orthorhombic Rb₂SnAs₂ (Ibam, orthorhombic) / r2SCAN+rVV10 / D_calc 4.06 g/cm³ / formation energy with respect to competing phases -7 meV atom⁻¹ / energy of cohesion 2.80 eV atom⁻¹
tetragonal ordered CdTe₀.₅Se₀.₂₅S₀.₂₅ (I4̄, tetragonal) / r2SCAN+rVV10 / D_calc 5.57 g/cm³ / formation energy with respect to competing phases 14 meV atom⁻¹ / energy of cohesion 2.64 eV atom⁻¹